Calculated properties

InSbS₃ [Cmc2₁] (uniaxial [010] strain of +1.2%) was studied in PBEsol+D3(BJ), where its energy relative to the unstrained cell equals 0.615 meV/atom and its uniaxial stress, positive in tension equals 0.720 GPa.
wolframite-type ScTaO₄ (uniaxial [100] strain of +2%) was studied in r2SCAN meta-GGA, where its energy relative to the unstrained cell equals 2.478 meV/atom and its uniaxial stress, positive in tension equals 3.492 GPa.
L10 FePt [P4/mmm] (+3% uniaxial strain along [100]) was studied in r2SCAN meta-GGA (remark: doubtful), where its energy relative to the unstrained cell equals 10.33 meV/atom.
Within DFT (PBEsol), chalcopyrite MgSiP₂ (uniaxial [110] strain of -2%) is found to have an energy relative to the unstrained cell of 1.898 meV/atom and a uniaxial stress, positive in tension of -1.481 GPa.
Nb₉Fe₂Ru [C2/m] (+1% (001) biaxial strain) was studied in SevenNet-0 (machine-learned potential), where its energy relative to the unstrained cell equals 1.250 meV/atom and its mean in-plane stress, positive in tension equals 1.191 GPa.
Within PET-OMat-S (machine-learned potential), wurtzite AlN [P63mc] (+1.5% shear strain between [0001] and [1-100]) is found to have an energy relative to the unstrained cell of 0.833 meV/atom and a shear stress of 1.687 GPa.
Within r2SCAN meta-GGA, HfSnO₄ [Cmmm] (-1.5% (001) biaxial strain) is found to have an energy relative to the unstrained cell of 6.903 meV/atom and a mean in-plane stress, positive in tension of -5.775 GPa.
Within r2SCAN meta-GGA, Ba3Sr3P3ICl2 [Cm] (-3.6% biaxial strain in the (001) plane, other dimensions held) is found to have an energy relative to the unstrained cell of 23.40 meV/atom and a mean in-plane stress, positive in tension of -3.229 GPa.
Within HSE06 hybrid DFT, TaRu5Si4 [P4/mmm] (+0.75% biaxial strain in the (110) plane) (remark: doubtful) is found to have an energy relative to the unstrained cell of 1.325 meV/atom.
Within MACE-MPA-0 (machine-learned potential), ScCoFeGe₂ [I-4m2] (-2.25% (001) biaxial strain) is found to have an energy relative to the unstrained cell of 5.438 meV/atom and a mean in-plane stress, positive in tension of -2.716 GPa.
Within DFT (PBEsol), Sc₂ZrIn [P4/mmm] (-2% (001) biaxial strain) (remark: doubtful) is found to have an energy relative to the unstrained cell of 3.954 meV/atom.
Within DFT (PBEsol), ordered AlP₀.₇₅As₀.₂₅ [Amm2] (-4.5% biaxial strain in (010), no Poisson relaxation) is found to have an energy relative to the unstrained cell of 58.05 meV/atom and a mean in-plane stress, positive in tension of -10.58 GPa.
Within r2SCAN meta-GGA, ScBiO₃ [Cc] (+3% biaxial strain in (001), no Poisson relaxation) is found to have an energy relative to the unstrained cell of 14.94 meV/atom and a mean in-plane stress, positive in tension of 5.426 GPa.
Within vdW-DF-cx, SrSeO₄ [I4₁/a] (-0.75% (001) biaxial strain) is found to have an energy relative to the unstrained cell of 0.715 meV/atom and a mean in-plane stress, positive in tension of -1.110 GPa.
wurtzite MgTe [P63mc] (+3% biaxial strain in the (0001) plane, other dimensions held) was studied in DFT-LDA, where its energy relative to the unstrained cell equals 15.77 meV/atom and its mean in-plane stress, positive in tension equals 2.396 GPa.
Ru₂Al₃ [I4/mmm] (-3% (110) biaxial strain) was studied in PET-MAD-S 1.6 (machine-learned potential), where its energy relative to the unstrained cell equals 31.86 meV/atom and its mean in-plane stress, positive in tension equals -13.21 GPa.
Within MACE-MPA-0 (machine-learned potential), Zr₂NbCo₂ [Immm] (+2.4% (001) biaxial strain) is found to have an energy relative to the unstrained cell of 14.30 meV/atom and a mean in-plane stress, positive in tension of 5.329 GPa.
Within r2SCAN meta-GGA, Al₆PAs₅ [C222] (+0.75% (001) biaxial strain) is found to have an energy relative to the unstrained cell of 0.952 meV/atom and a mean in-plane stress, positive in tension of 0.903 GPa.
Zn₃S₂Te [I-4m2] (uniaxial [001] strain of -1.5%) was studied in r2SCAN-L, where its energy relative to the unstrained cell equals 2.261 meV/atom and its uniaxial stress, positive in tension equals -0.727 GPa.
tetragonal SiS₂ [I-42d] (uniaxial [001] strain of -3%) was studied in DFT (PBEsol), where its energy relative to the unstrained cell equals 1.257 meV/atom and its uniaxial stress, positive in tension equals -0.622 GPa.
Within DFT-LDA, c-BN (shear strain of +2.25% between the [110] and [001] directions) is found to have an energy relative to the unstrained cell of 4.312 meV/atom and a shear stress of 10.68 GPa.
LaGaSe2 [P21] (+3% biaxial strain in the (001) plane) was studied in DFT-LDA, where its energy relative to the unstrained cell equals 16.13 meV/atom and its mean in-plane stress, positive in tension equals 3.595 GPa.
Within rigid-ion Morse (force field), ZrO₂ [P4₂/nmc] (uniaxial [001] strain of -1%) (remark: doubtful) is found to have an energy relative to the unstrained cell of 2.225 meV/atom and a uniaxial stress, positive in tension of -6.511 GPa.
Within r2SCAN+D4, stibnite Sb₂S₃ [Pnma] (+4.5% (001) biaxial strain) is found to have an energy relative to the unstrained cell of 17.89 meV/atom and a mean in-plane stress, positive in tension of 2.398 GPa.